Computed values

| Compound | Space group | System | Theory | Remark | Result |
|---|---|---|---|---|---|
| alpha-quartz SiO2 | P3221 | Au on Si's site, net spin 1 μB at charge -2 and 0 μB at charge -3, in a metastable form at charge -2 | r²SCAN | an unsure charge correction; such values missed their lab check | relaxation energy (charge -2, from the geometry of charge -3) 1.23 eV; Huang Rhys factor (charge -2, from the geometry of charge -3) 65; effective phonon energy (charge -2, along the -2/-3 configuration coordinate) 14 meV; relaxation energy (charge -3, from the geometry of charge -2) 1.36 eV; Huang Rhys factor (charge -3, from the geometry of charge -2) 64; effective phonon energy (charge -3, along the -2/-3 configuration coordinate) 17 meV |
| A-lanthanum(III) oxide | - | O vacancy, 4-fold La-coordinated O site, mean distance 2.39 Å, total magnetic moment 1 μB for q = -1 and 2 μB for q = -2, metastable configuration for q = -1 | r²SCAN | one charge is never the lowest (negative U); the spin is unsure; from an extrapolated curve; such values missed their lab check | relaxation energy (charge -2, from the geometry of charge -1) 0.63 eV; Huang Rhys factor (charge -2, from the geometry of charge -1) 20 |
| InGaZnO4 (indium gallium zinc oxide) | P2/m, #10 | native O interstitial, cation-ordered structure, total magnetic moment 1 μB for q = -1 and 0 μB for q = -2 | HISS | one charge is never the lowest (negative U); such values missed their lab check | relaxation energy (charge -1, from the geometry of charge -2) 1.48 eV; Huang Rhys factor (charge -1, from the geometry of charge -2) 54; effective phonon energy (charge -1, along the -1/-2 configuration coordinate) 24 meV; relaxation energy (charge -2, from the geometry of charge -1) 2.03 eV; Huang Rhys factor (charge -2, from the geometry of charge -1) 65; effective phonon energy (charge -2, along the -1/-2 configuration coordinate) 29 meV |
| baddeleyite (zirconium oxide) | - | Rh atom occupying a Zr lattice site, spin-polarized, total moment 3 μB at charge state +2 and 2 μB at charge state +1 | r²SCAN | the same atoms are lower as another defect; from an extrapolated curve; such values missed their lab check | relaxation energy (charge +2, from the geometry of charge +1) 0.52 eV; Huang Rhys factor (charge +2, from the geometry of charge +1) 10 |
| wurtzite gallium(III) nitride | P63mc, #186 | Sb atom occupying a Ga lattice site, spin-polarized, total moment 1 μB at charge state +1 and 0 μB at charge state 0 | r²SCAN | from an extrapolated curve; such values missed their lab check | relaxation energy (charge 0, from the geometry of charge +1) 0.49 eV |
| beta-trisilicon tetranitride | - | Os atom occupying a Si lattice site, M_tot = 1 μ_B at q = -1, M_tot = 0 μ_B at q = -2, metastable state at q = -1 | DD-r²SCAN | one charge is never the lowest (negative U); the spin is unsure; such values missed their lab check | relaxation energy (charge -1, from the geometry of charge -2) 0.81 eV; Huang Rhys factor (charge -1, from the geometry of charge -2) 22; effective phonon energy (charge -1, along the -1/-2 configuration coordinate) 30 meV; relaxation energy (charge -2, from the geometry of charge -1) 0.86 eV; Huang Rhys factor (charge -2, from the geometry of charge -1) 23; effective phonon energy (charge -2, along the -1/-2 configuration coordinate) 31 meV |
| monoclinic hafnium dioxide | - | Au atom occupying a Hf lattice site, spin-polarized, total moment 0 μB at charge state -3 and 1 μB at charge state -4 | HISS | it has rearranged away from the named sites; one charge is never the lowest (negative U); such values missed their lab check | relaxation energy (charge -3, from the geometry of charge -4) 2.11 eV; Huang Rhys factor (charge -3, from the geometry of charge -4) 91; effective phonon energy (charge -3, along the -3/-4 configuration coordinate) 21 meV; effective phonon energy (charge -4, along the -3/-4 configuration coordinate) 19 meV |
| zinc-blende Si0.5Ge0.5 | - | interstitial W atom, ordered-alloy cell, N↑ − N↓ equivalent to 1 μB with defect charge +1 and 0 μB with defect charge 0 | r²SCAN | from an extrapolated curve; such values missed their lab check | relaxation energy (charge +1, from the geometry of charge 0) 0.07 eV; Huang Rhys factor (charge +1, from the geometry of charge 0) 4.4 |